DFT results

Formula, System, Functional, Remark, "Core-level Co 2p3/2 binding-energy shift (relative to Co bonded to 7 C in gaseous CoCp(CO)2, after adding the adsorbate-free surface's work function) [eV]"
bare Co(0001), "Co atom (bonded to 7 C, and to 2 Co of the surface) of intact adsorbed CoCp(CO)2, coverage 1.19 per nm²", PBEsol ΔSCF on r²SCAN+rVV10 geometries, not checked against measurements; less sure for a transition metal in a compound, -2.19